Simulation summary

Crystal & Space group & Case & Theory & Average volume per atom [Å^3/atom] \\
\hline
orthorhombic ordered Si₀.₅Sn₀.₅ & No. 51 & under biaxial strain of -2.4% in the (001) plane & DFT-LDA & 24.9 \\